## ferroelectric LN, Al_Li center
DD-RSH-CAM results
remark: further charges may be stable
E(+/2+) - E_VBM: 4.96 eV
E_CBM - E(+/2+): 1.25 eV

## monoclinic Sn2Mg2As3P [C2], Cr_Sn center, growth conditions giving the lowest defect formation energy
r2SCAN+rVV10 with HSE06 band edges results
E_form at the VBM (q = +2): 2.56 eV
E_form at the VBM (q = +1): 1.89 eV
E_form at the VBM (q = 0): 1.93 eV
E_form at the VBM (q = -1): 2.97 eV
E_form at the VBM (q = -2): 4.63 eV
E_form at the VBM (q = -3): 6.83 eV

## diamond-cubic carbon, migration of the Au interstitial, q = -1
RPA+ on HSE06's orbitals results
activation energy for 3D migration: 7.64 eV

## tetragonal IrMnLaGe2 (101) [I-4m2], outermost layer Mn, subsurface Ge
DFT-r2SCAN results
WF: 4.21 eV